DFT results

Within transition-state theory on r2SCAN+rVV10, the reaction C4H9S* → C4H8 + SH* at a full inhibitor layer of butanethiol (bound by BuSH → C4H9S* + H*; 3.6 per nm²) on bare CoSi2(111) with the surface stacking sequence Si/Co/Si (1.10 nm² surface unit cell) (remark: this method missed its lab check on layers' densities and losses; a higher saddle may lie on the way; a structure isn't fully relaxed) is found to have a common logarithm of the preexponential factor (in s⁻¹) of the forward rate constant at 250 °C of 13.6 and a base-10 logarithm of the forward rate constant in s⁻¹ at 250 °C of -1.4.

Within transition-state theory on r2SCAN+rVV10, the reaction PC8H19O3* → C8H18 + PHO3* at a full inhibitor layer of octylphosphonic acid (bound by OctPO3H2 → PC8H18O3* + ½ H2; 5.4 per nm²) on bare W(110) (1.48 nm² cell) (remark: this method missed its lab check on layers' densities and losses; with estimated vibrations) is found to have a common logarithm of the preexponential factor (in s⁻¹) of the forward rate constant at 250 °C of 13.5 and a base-10 logarithm of the forward rate constant in s⁻¹ at 250 °C of -4.8.